r²SCAN+rVV10 gives Tb4Sb3 in I-43d, cubic a ⟨V_Bader⟩(Tb) of 19.6 Å3 and a ⟨V_Bader⟩(Sb) of 38.0 Å3.
r2SCAN predicts that CaSeF6 in R-3, rhombohedral has a zz component of the F electric-field-gradient tensor in its principal axis system of 13.7 ×10²¹ V/m² and an asymmetry parameter of the electric field gradient at F of 0.08.
r2SCAN predicts that Y5AgGa2 in I4/mcm has an average interband ε₂ between 800 and 2500 nm of 40.
r²SCAN+U+rVV10 gives KFeBr3 in Pnma, orthorhombic a mean atomic volume of 27.2 Å³/atom.
r²SCAN+rVV10 shifted to the HSE06 gap predicts that RbK3Tl4Cl8 in R-3m, rhombohedral has a direct absorption onset at α = 1 μm⁻¹ of 4.76 eV, a calculated E_onset − Eg of 0.28 eV, a direct absorption onset at α = 10 μm⁻¹ of 5.21 eV, an optical absorption coefficient for vertical transitions at a wavelength of 589 nm of 0.00 per μm and an ideal solar cell efficiency η (thickness L = 0.5 μm, direct absorption) of 0.0 %.
r2SCAN predicts that RbY(SeO3)2 in Pnma, orthorhombic has a 44 component of the elastic stiffness tensor in Voigt notation of 27.0 GPa, a 55 component of the elastic stiffness tensor in Voigt notation of 18.5 GPa and a 66 component of the elastic stiffness tensor in Voigt notation of 18.5 GPa.
r2SCAN gives AgGaCr2O8·2H2O in P-1, triclinic a mh* at 23° from [110] of 7.8 mₑ, a hole mass mh at 15° off the b-axis of 13 mₑ and a hole mass 10° off the ab-plane normal of 42 mₑ.
r2SCAN gives EuRu2GeAs in I4mm, tetragonal a Eu 5d partial density of states at the Fermi level per eV per Eu atom of 0.23, a Eu 4f partial density of states at the Fermi level per eV per Eu atom of 1.31, a Ru 4d partial density of states at the Fermi level per eV per Ru atom of 0.55, a Ge 4s partial density of states at the Fermi level per eV per Ge atom of 0.036, a Ge 4p partial density of states at the Fermi level per eV per Ge atom of 0.14 and an As 4s partial density of states at the Fermi level per eV per As atom of 0.024.
r²SCAN+U predicts that MgZnMnF6 in P-31c, trigonal has a pressure coefficient of the band gap dE_g/dP of -17.3 meV/GPa, a calculated hydrostatic deformation potential of the gap (dE_g/dlnV) of 1.63 eV, a calculated slope of the minimum direct gap vs. ln(V/V0) of 1.63 eV, a d(log moment)/d(log volume) of 0.00 and a bulk modulus of 94.6 GPa.
r2SCAN gives Ce2RhN3 in Immm, orthorhombic a density of electronic states at εF of 0.47 per eV per atom.
r2SCAN predicts that Sc5Mg2Pd2Ga in P4/mbm, tetragonal has a bulk resistivity times mean free path along the axis where the product is largest of 27.1 ×10⁻¹⁶ Ω m².
r²SCAN+rVV10 gives KAuZrTe2Se in P21/m, monoclinic a Te 5s PDOS per atom integrated over occupied states of 1.8, a mean energy of the filled tellurium 5s states measured from the valence band edge of -11.53 eV, a Te 5p PDOS per atom integrated over occupied states of 4.6, a mean energy of the filled tellurium 5p states measured from the valence band edge of -2.91 eV, a Se 4p PDOS per atom integrated over occupied states of 4.7 and a mean energy of the filled selenium 4p states measured from the valence band edge of -3.72 eV.
r2SCAN gives Ba3CaGa4 in C2/m, monoclinic an unscreened plasma frequency of 1.59 eV, a root-mean-square Fermi velocity of 2.08 ×10⁵ m/s, a ρ0λ product of 45.4 ×10⁻¹⁶ Ω m², a plasma frequency along the direction where it is lowest of 1.29 eV, a largest intraband plasma frequency of 1.83 eV and a ρλ along the most favorable axis of 36.7 ×10⁻¹⁶ Ω m².
r2SCAN predicts that Ti2As in Pnma, orthorhombic has a Ti 3d partial density of states at the Fermi level per eV per Ti atom of 1.07, an As 4s partial density of states at the Fermi level per eV per As atom of 0.008 and an As 4p partial density of states at the Fermi level per eV per As atom of 0.065.
r2SCAN gives LiBaAgGeS4 in I-4 an average electron effective mass of 0.49 mₑ.
r2SCAN gives Ca4Pd2Ag5 in P2/m, monoclinic a mean Bader charge on calcium atoms of 1.39 e, a mean Bader charge on palladium atoms of -1.12 e and a mean Bader charge on silver atoms of -0.66 e.
r2SCAN gives CrNi9Sn2 in P4/mmm, tetragonal a density of electronic states at εF of 0.67 per eV per atom.
r2SCAN gives Hf6CoSb2 in P-62m, hexagonal an ε′(633 nm) of 0.74 and an optical dielectric constant (imaginary part, 633 nm) of 19.
r²SCAN+U+rVV10 predicts that KFe2PdCl8 in C2/m, monoclinic has an electron effective mass me* along the b direction of 3.9 mₑ.
r2SCAN gives Cs2TcF7 in C2/c, monoclinic a ⟨V_Bader⟩(Cs) of 34.9 Å3, a ⟨V_Bader⟩(Tc) of 8.9 Å3 and a ⟨V_Bader⟩(F) of 15.0 Å3.
r2SCAN gives Y3Rh2Zn9 in Immm, orthorhombic a ⟨V_Bader⟩(Y) of 15.7 Å3, a ⟨V_Bader⟩(Rh) of 20.7 Å3 and a ⟨V_Bader⟩(Zn) of 17.0 Å3.
r2SCAN predicts that V2ZnN in P63/mmc, hexagonal (remark: metallic, and in good metals electrons carry most of the heat) has an electronic thermal conductivity from the Wiedemann–Franz law at 300 K of 19 W/m-K, a Pugh ratio (K/G) of 1.45, a speed of longitudinal sound waves of 7.09 km s⁻¹, a transverse speed of sound of 4.25 km s⁻¹, a mean sound velocity vm of 4.70 km s⁻¹, a TD of 618 K and a minimum lattice thermal conductivity of 1.7 W/m-K.
r²SCAN+rVV10 predicts that C7H11N3O2S in P-1 has a nearest-neighbour bond length d(C–H) of 1.08 Å, a nearest-neighbour bond length d(O–N) of 1.24 Å, a nearest-neighbour bond length d(C–N) of 1.34 Å and a nearest-neighbour bond length d(H–S) of 1.35 Å.
r2SCAN predicts that Hf2MnZn in P4/mmm, tetragonal has an unscreened plasma frequency of 3.75 eV, a root-mean-square Fermi velocity of 3.61 ×10⁵ m/s, a ρ0λ product of 13.7 ×10⁻¹⁶ Ω m², a plasma frequency along the direction where it is lowest of 3.31 eV, a largest intraband plasma frequency of 4.50 eV and a ρλ along the most favorable axis of 10.4 ×10⁻¹⁶ Ω m².